Simulation summary

Crystal & Case & Theory & Remark & Result \\
\hline
CCCC on the γ-TiAl(110) surface terminated by Al & - & RPBE//rev-vdW-DF2 & the same calculation in rev-vdW-DF2 missed its lab check & ΔE_form (ref. CH4(g) and H2(g)) 6.92 eV \\
V_O in amorphous In-Ga-Zn-O (In:Ga:Zn = 2:1:3 at. ratio) & mean over sites, Fermi level at the conduction band minimum, against ½O2 & DD-PBE0 & a learned potential made the glass; not checked against measurements & formation energy at charge +2 3.56 eV \\